Computed values

Crystal  Space group  System  Theory  Remark  Result  expt.
ordered Ge0.5Si0.5O2  C2, no. 5  [100] axis strained uniaxially by +1.2%  optB88-vdW  doubtful  direction-averaged hole mass mh (harmonic mean) 2.381 m₀  -
OsSnO  Pmn21, no. 31  -  mBJ  doubtful  direction-averaged hole mass mh (harmonic mean) 3.048 m₀  -
SnPbSSe  -  sheet  GLLB-SC  -  direction-averaged hole mass mh (harmonic mean) 0.208 m₀  -
Mg2ZnO3  P-3m1, no. 164  [1-100] axis strained uniaxially by -0.8%  DFT (r2SCAN)  -  direction-averaged hole mass mh (harmonic mean) 1.159 m₀; E_strained − E_unstrained 0.577 meV atom⁻¹; uniaxial stress (tension positive) -2.321 GPa  -
moissanite-6H (SiC)  -  [11-20] axis strained uniaxially by +1%  DFT (PBE)  -  direction-averaged hole mass mh (harmonic mean) 0.626 m₀; E_strained − E_unstrained 1.466 meV atom⁻¹; uniaxial stress (tension positive) 4.486 GPa  SiC (6H, P63mc): hole mass = 1 m_e (p-type, Hall measurements)
scheelite-type NaO4I  I41/a  -1.5% biaxial strain in the (001) plane  DFT (PBE)  doubtful  direction-averaged hole mass mh (harmonic mean) 7.533 m₀  -
In2Ga3AlN6  Cm  +3% biaxial strain in the (001) plane  DFT-LDA  -  direction-averaged hole mass mh (harmonic mean) 0.683 m₀  -
elpasolite Cs2LiLaCl6  -  +1.5% shear deformation between [001] and [110]  vdW-DF-cx  doubtful  direction-averaged hole mass mh (harmonic mean) 1.797 m₀  -
Pb3HgTe4  R3m, no. 160  -  rev-vdW-DF2  -  direction-averaged hole mass mh (harmonic mean) 0.417 m₀  -
orthorhombic ZnGeN2  -  under biaxial strain of -3% in the (001) plane  DFT (PBEsol)  -  direction-averaged hole mass mh (harmonic mean) 0.492 m₀; average in-plane normal stress (+ tensile, − compressive) -13.21 GPa  -
HfGe2SiO8  P3  +2.4% biaxial strain in the (0001) plane, other dimensions held  DFT (PBE)  doubtful  direction-averaged hole mass mh (harmonic mean) 2.610 m₀  -
KLaSn2O6  P4/mmm  -  DFT (PBEsol)  doubtful  direction-averaged hole mass mh (harmonic mean) 2.032 m₀; G_VRH 87.93 GPa; Young's modulus (Voigt–Reuss–Hill average) 222.3 GPa; Poisson's ratio (Voigt–Reuss–Hill average) 0.264; longitudinal acoustic velocity (polycrystalline average) 6.573 km s⁻¹; vt (polycrystal) 3.720 km s⁻¹  -
LaYAl2O6  I-42m  -3% biaxial strain in the (001) plane, other dimensions held  optB86b-vdW  doubtful  direction-averaged hole mass mh (harmonic mean) 0.989 m₀  -
HfTi3O8  C2/m  +3.6% shear strain between [001] and [010]  GFN1-xTB (tight binding)  -  direction-averaged hole mass mh (harmonic mean) 0.826 m₀; E_strained − E_unstrained 3.519 meV atom⁻¹; stress in shear 3.229 GPa  -
ordered Sc0.125Ga0.375Al0.5N  Pm, no. 6  -  DFT (PBE)  -  direction-averaged hole mass mh (harmonic mean) 0.949 m₀  -
GaScAl2O6  R3, no. 146  -  GLLB-SC  doubtful  direction-averaged hole mass mh (harmonic mean) 2.001 m₀  -
ordered ZnS0.2Se0.6Te0.2  Imm2, no. 44  +3% (001) biaxial strain, out-of-plane dimension fixed  DFT-LDA  doubtful  direction-averaged hole mass mh (harmonic mean) 0.232 m₀  -
Sc5InAlN7  Cm, no. 8  -  revTPSS  -  direction-averaged hole mass mh (harmonic mean) 0.559 m₀  -
PbCdF4  P4/mmm, no. 123  [110] axis strained uniaxially by -1.5%  DFT (PBE)  doubtful  direction-averaged hole mass mh (harmonic mean) 2.422 m₀  -
ordered Sn0.25Ge0.25Si0.5O2  Imm2, no. 44  -  BLYP  -  direction-averaged hole mass mh (harmonic mean) 1.431 m₀  -
Cs2NaYCl6  Fm-3m, no. 225  -  GLLB-SC  doubtful  direction-averaged hole mass mh (harmonic mean) 2.130 m₀  -
LiBGeO4  I-4  -2.4% biaxial strain in the (001) plane  DFT (PBEsol)  doubtful  direction-averaged hole mass mh (harmonic mean) 3.574 m₀  -
GaAlBN3  P3m1, no. 156  at a pressure of 1.5 GPa  DFT (PBE)  -  direction-averaged hole mass mh (harmonic mean) 0.677 m₀  -
ordered Sn0.5Si0.5O2  Cc, no. 9  uniaxially strained by +2.4% along [010], zero transverse strain  LAK  doubtful  direction-averaged hole mass mh (harmonic mean) 3.686 m₀  -
RbCl  Pm-3m, no. 221  -  DFT (PBEsol)  -  direction-averaged hole mass mh (harmonic mean) 1.380 m₀  -
Ge3Si3N8  Pm  +1.5% biaxial strain in the (001) plane  DFT (PBEsol)  -  direction-averaged hole mass mh (harmonic mean) 1.181 m₀; average in-plane normal stress (+ tensile, − compressive) 5.865 GPa  -
hexagonal perovskite CsMgCl3  -  [0001] axis strained uniaxially by +0.75%  DFT (PBEsol)  -  direction-averaged hole mass mh (harmonic mean) 2.292 m₀  -
SnHfS4  P3m1  -  rVV10  -  direction-averaged hole mass mh (harmonic mean) 0.859 m₀  -
sillimanite (Al2SiO5)  -  under biaxial strain of +1.5% in the (100) plane  DFT (PBEsol)  -  direction-averaged hole mass mh (harmonic mean) 2.371 m₀; E_strained − E_unstrained 4.258 meV atom⁻¹; average in-plane normal stress (+ tensile, − compressive) 4.486 GPa  -
PbAl2ZrO6  P4/mmm  -  DFT (PBEsol)  doubtful  direction-averaged hole mass mh (harmonic mean) 0.454 m₀  -
Pb2CrMoO8  I-4m2, no. 119  -  DFT (PBE)  doubtful  direction-averaged hole mass mh (harmonic mean) 0.679 m₀  -
Tl2TeCl6  Fm-3m, no. 225  [001] axis strained uniaxially by +1%  DFT-LDA  doubtful  direction-averaged hole mass mh (harmonic mean) 4.211 m₀  -